Computed values

Within r2SCAN+rVV10, Fe(acac)3 adsorbed on α-cristobalite SiO2(101) with 4.9 single silanols per nm² (adsorbed as the whole molecule, 0.61 per square nanometre) is found to have a sum of the net atomic Bader charges over the adsorbate of 0.08 e, an adsorption-induced vacuum level shift of -0.85 eV and an adsorbate magnetic moment, Hirshfeld spin analysis, magnitude of 5.01 μ_B.
Within ωB97M-V/C-PCM//B3LYP-D4 with no outer waters, the aqueous equilibrium [In(H2O)6]³⁺ + C4H4O6²⁻ ⇌ [In(C4H4O6)(H2O)4]⁺ + 2 H2O (ligand, in any protonation state: L-tartrate) (remark: the same calculation in ωB97M-V/SMD missed its lab check) is found to have a common logarithm of the equilibrium binding constant at 25 °C of 26.8.
Within HISS + transition-state theory with r2SCAN prefactors, interstitial H in amorphous Ga-Zn oxide (Ga:Zn = 2:1) (168-atom sample no. 5) (remark: a learned potential made the glass; the activation energy is too high, to judge by measurements) is found to have a log10 of the effective defect diffusivity in cm²/s at 100 °C, Fermi level at the conduction band minimum, including trapping at charge -1 of -35.6, a log10 of the effective defect diffusivity in cm²/s at 200 °C, Fermi level at the conduction band minimum, including trapping at charge -1 of -28.2, a log10 of the effective defect diffusivity in cm²/s at 300 °C, Fermi level at the conduction band minimum, including trapping at charge -1 of -23.4 and a log10 of the effective defect diffusivity in cm²/s at 400 °C, Fermi level at the conduction band minimum, including trapping at charge -1 of -20.1.
Within r2SCAN+rVV10, the reaction Si-O + H2 → Si-H + H-O of one molecule with one Si-O bond in fluorosilicate glass (SiOF) with 7% F (modelled as Si36F8O68) (at one 1.62 Å bond picked for a low transition state, with the attacked Si bonded to 1 F and 3 O, and the leaving O to 2 Si at an angle of 135° to the bond, with the molecule beside it, before it reacts) (remark: the glass is a bond-switching model) is found to have a q_Bader(attacked Si) of 3.27 e, a Bader charge on the leaving O atom of -1.63 e, an AIM charge on the attacking hydrogen atom from the reactant molecule of 0.01 e and a q_Bader(transferred H) of 0.00 e.
the reaction Mo(PhMe)2* + O* → Mo(PhMe)* + cyclo[C(CH3)(O)CHCHCHCHCH]* on Mo(110) was studied in RPBE//rev-vdW-DF2 (remark: this method puts whole depositions too far uphill), where its reaction energy relative to isolated adsorbed species, without coadsorbate interactions equals -0.48 eV.
Within rev-vdW-DF2, Si-terminated hexagonal MoSi2(10-11) with adsorbed CH3CH2CH2CH is found to have a Bader net charge Q_ads of -1.17 e, a ΔWF on adsorption, 1.07 nm² per adsorbate of -0.43 eV and a highest harmonic vibrational frequency of the adsorbate of 3010 1/cm.
Within HSE, Mn on Ge's site in rutile GeO2 in P42/mnm (in its lowest form at each charge) (remark: the supercell may bias an open shell's anisotropy; not checked against measurements) is found to have a lowest principal value of the force dipole tensor at defect charge q = 0 (positive when it dilates the crystal) of -1.1 eV, a P_2 (q = 0), elastic dipole tensor eigenvalue with P_1 ≤ P_2 ≤ P_3 (positive for expansion) of -0.3 eV and a maximum eigenvalue of the elastic dipole tensor P_ij for q = 0 (positive = expansive) of 0.1 eV.
Within rev-vdW-DF2, CpH adsorbed on bare RuAl(110) (adsorbed as the whole molecule, 1.00 per square nanometre) (remark: the same calculation in r2SCAN+rVV10 missed its lab check) is found to have an adsorption energy (negative if bound) of -2.08 eV.
Ru(Y) in rhombohedral yttrium oxyfluoride was studied in HSE, where its zero-phonon transition energy for hole capture by the q = -1 defect equals 3.49 eV, its reorganization energy for hole capture by the q = -1 defect equals 1.24 eV, its average phonon energy for hole capture in charge state -1 equals 61 meV, its HR factor S, lower limit (h⁺ capture, charge state -1) equals 20.1, its classical hole capture barrier (q = -1) equals 1.03 eV and its emission maximum assuming radiative hole capture by a center of charge -1 equals 2.25 eV.
An O atom (bonded to 2 Ga and 1 Zn at 1.83 to 1.98 Å) in amorphous In-Ga-Zn oxide (In:Ga:Zn = 1:4:1) (defect-free, quenched sample 2) was studied in LAK on r2SCAN geometries (remark: such values missed their lab check; a learned potential made the glass), where its ¹⁷O NMR quadrupolar coupling parameter C_Q equals -5.52 MHz.
An O atom (neighbours Zn at 2.06 Å (which has 4 O), Zn at 2.07 Å (5 O), In at 2.07 Å (5 O), In at 2.19 Å (5 O); 2.52 Å from the defect) at an O vacancy (charge +2; the missing O was bonded to 3 In and 1 Zn; nearest metals Zn at 2.1 Å, In at 2.4 Å, In at 2.6 Å, In at 2.7 Å and Zn at 2.8 Å) in amorphous In-Zn-O with In:Zn = 1:1 (broadening of 1 eV, energy axis shifted so the ZnO peak matches experiment) was studied in r2SCAN with half a core hole (remark: not checked against measurements; a learned potential made the glass), where its absolute height of the 1st of 4 peaks in the oxygen K-edge absorption spectrum equals 1.21 Mb, its oxygen K-edge photoabsorption cross section at peak 2 of 4 equals 0.89 Mb, its O K-edge NEXAFS cross section at the 3rd of 4 maxima equals 0.51 Mb and its maximum cross-section of the 4th of 4 peaks in the O K-edge absorption spectrum equals 0.47 Mb.
V_In + H near the interface of a-Al2O3 on a-In3GaZn2O8 (d_int = 2.3 Å (in a-In3GaZn2O8, from interface #1)) was studied in HISS (remark: one site in one model; not checked against measurements), where its energy required to remove the H atom to a free neutral atom at fixed defect charge 0 equals 4.86 eV.
Within B2GP-PLYP-D3(BJ)//ωB97X-D3(BJ), the gas-phase dissociation nPrCOOH → CH3CH2CHC(O)OH + H (parent molecule: butyric acid) (remark: not checked against measurements) is found to have a bond dissociation energy at 0 K of 3.89 eV.
Within r2SCAN+rVV10//PBE0-D3(BJ), the gas-phase reaction SiH2Cl2 → SiCl2 + H2 (remark: the same calculation in ωB97M-V missed its lab check on main-group barriers) is found to have a ΔH‡_298 (single step) of 289.6 kJ mol⁻¹.
Rh(Si) in sinoite (disilicon dinitride oxide) was studied in G0W0@r2SCAN + r2SCAN relaxation energies (remark: less sure for a partly filled d or f shell; the host's gap may be too narrow; not converged with the cell's size; not checked against measurements), where its ε(0/+1) − E_v equals 1.94 eV, its acceptor ionization energy (-1/0) equals 3.55 eV and its ε(-2/-1) − E_v equals 4.73 eV.
HfVP in No. 62 (relaxed using the r2SCAN functional, b the shortest axis and c the longest) was studied in HSE, where its ballistic-limit conductance per cross-sectional area, current crossing the (001) plane equals 0.305 ×10¹⁵ S/m², its ballistic-limit conductance per cross-sectional area, current crossing the (100) plane equals 0.306 ×10¹⁵ S/m², its ballistic-limit conductance per cross-sectional area, current crossing the (010) plane equals 0.261 ×10¹⁵ S/m², its ballistic-limit conductance per cross-sectional area, current crossing the (110) plane equals 0.268 ×10¹⁵ S/m², its ballistic-limit conductance per cross-sectional area, current crossing the (101) plane equals 0.307 ×10¹⁵ S/m² and its ballistic-limit conductance per cross-sectional area, current crossing the (011) plane equals 0.270 ×10¹⁵ S/m².
gaseous In(C5Me5) (name: (pentamethylcyclopentadienyl)indium) was studied in ωB97M-V//ωB97X-D3(BJ), where its contribution of carbon 2p atomic orbitals to the molecular orbital that loses an electron on vertical ionization equals 82 %, its contribution of hydrogen 1s atomic orbitals to the molecular orbital that loses an electron on vertical ionization equals 10 %, its contribution of indium 5p atomic orbitals to the molecular orbital that loses an electron on vertical ionization equals 6 % and its root-mean-square radius of the orbital emptied on vertical ionisation equals 2.0 Å.
Within r²SCAN, HfO2 (polar orthorhombic Pca2₁) doped with Ba on 3.12% of the cation sublattice and charge-balanced by vacancies on 1.56% of O sites (ε_biax = +2%, (001) film, one Hf31BaO63 SQS, monodomain, axes: 1 long, 3 along P (P = 0 in fluorite)) (remark: not checked against measurements) is found to have a d33,f (clamped film, out-of-plane) of -7.08 pm/V.
Within transition-state theory on ωB97M-V//PBE0-D3(BJ), the gas-phase reaction Be(OiPr)2 → Be(OH)(OiPr) + propene (remark: not checked against measurements) is found to have a log10 of the high-pressure-limit rate constant in s⁻¹ at 200 °C of -15.8, a log10 of the high-pressure-limit rate constant in s⁻¹ at 300 °C of -10.6 and a log10 of the high-pressure-limit rate constant in s⁻¹ at 400 °C of -7.0.
atomic F adsorbed on Ru(0001) precovered with 13.8 Zn per nm² (1.02 nm² cell) was studied in rev-vdW-DF2 (remark: the surface itself rearranges), where its Bader net charge Q_ads equals -0.74 e, its work-function difference between the surface with and without the adsorbate equals 0.15 eV and its highest harmonic vibrational frequency of the adsorbate equals 319 1/cm.
Within r2SCAN+rVV10, EtNH2 adsorbed on bare Cu(111) (coverage 1.14 per nm², intact) is found to have a d_min(N_ads-Cu_surf) of 2.09 Å and a largest change in C-N bond length on adsorption of 0.020 Å.
loss of PF3 from gas-phase W(CO)4(PF3)⁺ to form W(CO)4⁺ was studied in ωB97M-V//ωB97X-D3(BJ) (remark: not checked against measurements; far from the other functionals), where its dissociation energy at 0 K equals 1.63 eV.
Within r2SCAN+rVV10//rev-vdW-DF2, the reaction Ti(N(CH3)2)3Cp(g) + 3 Al(CH3)3(g) → Al3Ti(s) + 3 CH3NCH2(g) + 7 C2H4(g) + 7/2 H2(g) (remark: this method missed its lab check, putting depositions too far uphill) is found to have an electronic energy change of the reaction, ΔE of 9.82 eV, a reaction Gibbs energy at 200 °C with all gaseous species at partial pressures of 1 bar of 3.28 eV, a reaction Gibbs energy at 300 °C with all gaseous species at partial pressures of 1 bar of 2.10 eV and a reaction Gibbs energy at 400 °C with all gaseous species at partial pressures of 1 bar of 0.94 eV.
Within r²SCAN, a nearest-neighbor O(i)–H(i) pair in β-gallium(III) oxide (+1 charge state, on the oxygen site with 3 gallium neighbors between 1.84 and 1.94 Å) (remark: such values missed their lab check) is found to have an initial-state O 1s BE shift vs. pristine bulk (one atom, 3.3 Å from defect center) of 0.39 eV and an initial-state O 1s BE shift vs. pristine bulk (one atom, 3.5 Å from defect center) of 0.56 eV.
the displacement of one H2O from [Zn(H2O)6]²⁺(aq) by C4H2O4²⁻(aq) to form [Zn(C4H2O4)(H2O)5](aq) (ligand, in any protonation state: maleate) was studied in PBE0-D3(BJ)/SMD//B3LYP-D4 with 12 explicit outer waters (remark: the same calculation in ωB97M-V/SMD missed its lab check; the method's mean absolute error on like measurements is 2.2 log units), where its common logarithm of the equilibrium binding constant at 25 °C equals 7.0.
the unimolecular decomposition of CF3CH=CHCF3 to CF3CHCHCF2 + F in the gas phase (parent molecule: (E)-1,1,1,4,4,4-hexafluoro-2-butene) was studied in B2GP-PLYP-D3(BJ)//ωB97X-D3(BJ) (remark: not checked against measurements), where its bond dissociation energy at 0 K equals 4.75 eV.
Within r2SCAN on r2SCAN+rVV10 geometries, a Si atom (in C4H12NSi; bonded to N and 2 C, and to Ti of the surface) of the adsorbed product of the step SiMe2(NMe2)2 → SiMe2(NMe2)* + NMe2* on clean TiN(100) slab (surface coverage 0.86 nm⁻²) (remark: the product may have lower forms; the hole is probably overscreened in this small cell) is found to have a q_Bader(Si) with the core hole (hole charge included) of 1.24 e and a gain in QTAIM electron population of the adsorbate due to the core hole (exaggerates the charge transfer) of 0.65.
Within r²SCAN, interfacial Ti in the Ir(111)/Si3N4(0001) coincidence interface (beta polymorph of Si3N4) (A = 1.60 nm² per solute, coincidence lattice of 25:3 surface meshes, azimuthal rotation 30°, Si3N4 strained by 3.2% and 3.2%) (remark: this method missed its lab check; an idealized interface, with no sites tried inside the Si3N4; includes a transfer of charge that parted faces wouldn't have) is found to have a Rice-Wang change in work of separation per solute atom, solute on the Si3N4 fracture surface (negative if embrittling) of 2.50 eV and a change in work of separation per unit area, solute on the Si3N4 fracture surface of 0.25 J/m2.
An O atom (bonded to 3 Ga; 2.94 Å from the defect) at an O vacancy holding one H (charge -1; as H on metal; the missing O was bonded to 3 Ga; nearest metals Ga at 1.4 Å, Zn at 2.0 Å, Ga at 2.3 Å, Zn at 3.0 Å and Ga at 3.2 Å) in amorphous oxide with a metal composition of In:Ga:Zn = 1:2:1 was studied in r²SCAN (remark: not checked against measurements; a learned potential made the glass; metals trap two of the electrons, and in HSE06 such forms are almost never as stable as charge +1; without the cell's charged background, about 0.2 eV higher per unit of positive charge; with the core hole its sign may differ), where its O 1s BE shift (initial state only) vs. mean O BE of the defect-free film equals 0.28 eV and its initial-state chemical shift of the O 1s XPS binding energy from the same atom's defect-free value equals 0.31 eV.
Migration of the hydrogen interstitial in PtAl2 (platinum dialuminide) in No. 225 (without tunneling correction, p(H2) = 1 bar, dilute limit assumed, compound formation ignored) was studied in r2SCAN+rVV10 + harmonic transition-state theory on rescaled r2SCAN geometries and vibrations (remark: not checked against measurements; the saddle has a very soft mode, so its vibrations are rough), where its log10 P (permeability in atoms/m/s, T = 100 °C) equals 8.2, its log10 P (permeability in atoms/m/s, T = 400 °C) equals 13.4 and its log10 P (permeability in atoms/m/s, T = 800 °C) equals 15.8.
Within PBEsol ΔSCF on HSE06 geometries, a Si atom (bonded to 4 O at 1.62 to 1.63 Å; 5.2 Å into the amorphous SiO2 from the interface) in a stack of all-amorphous HfO2-on-SiO2 stack (remark: atoms' shifts narrowly missed their lab check; one small model of the interface; the frozen core made Si's shifts 12% too large in test molecules) is found to have an E_B − ⟨E_B⟩ for Si 2p (average taken inside the amorphous SiO2) of 0.17 eV, an initial-state (IS) term of the Si 2p core-level shift (CLS) with the mean line inside the amorphous SiO2 taken as zero of 0.19 eV and a final-state part of the Si 2p CLS (vs. a-SiO2 interior mean) of -0.02 eV.
gaseous Fe(O2CH)2⁻ (quartet, rearranged, anion of: bis(formato)iron) was studied in ωB97X-D3(BJ), where its shortest Fe–O interatomic distance equals 1.903 Å.